## half-Heusler BiHoPd
MGGAC results
total magnetic moment per atom: 1.22 μB per atom

## Al2CNTa4 (P-3m1), P substitutional on N, 1 out of 4
r2SCAN results
ΔE_sub: 2.91 eV

## GeSi3 (I-42d), (110) surface, 7.8 Å layer with hydrogen surface passivation
HSEsol+SOC results
ionization energy: 5.03 eV

## B2Ca3PdPt6 (C2/m), Al substitutional on Pt, 1 out of 18
PBEsol results
ΔE_sub: 0.43 eV

## Cd4S7SeZn4 (P3m1), In substitutional on Zn (site 3 of 4), 1 out of 12
r2SCAN+rVV10 results
remark: doubtful: the moment doesn't fit the electron count, so bands are partly filled on this k-mesh
net spin magnetic moment per cell: 0.875 μ_B
largest single-site spin moment (m_max): 0.224 μ_B

## As2Ni3Sb2 (P21/c), (010) surface, 12.7 Å thin film
HISS results
remark: doubtful: it includes the strain energy of another functional's geometry
specific surface energy: 0.85 J m-2

## Rh2PtNi (P4/mmm), Al substituting for Ni, 1 in 8
PBEsol+DMFT results
largest persistent d-electron local moment in the paramagnet: 0.366 μ_B
maximum short-time (τ = 0) d-shell moment: 1.284 μ_B

## Pb3SeTe2 (Immm), (001) surface, 13.4 Å thin film
LAK results
calculated band gap: 0.95 eV

## CMgTi3 (Pm-3m), Sn substitutional on Mg, 1 out of 8
r2SCAN results
ΔE_sub: -1.83 eV

## Cu2PrSi2 (I4/mmm), (100) surface, 4.0 Å thin film
r2SCAN results
density of states within about 0.2 eV of the Fermi energy: 0.798 states/eV per atom
spin polarisation of the electronic states near the Fermi level: 53.70 %
largest single-site spin moment (m_max): 2.285 μ_B

## AsCr2PS8 (Cm)
SCAN+rVV10 results
total magnetic moment per atom: 0.50 μB per atom

## Al2B2CaO7 (R32), Zn substitutional on Al, 1 out of 8
TASK results
net spin magnetic moment per cell: 0.998 μ_B
largest single-site spin moment (m_max): 0.373 μ_B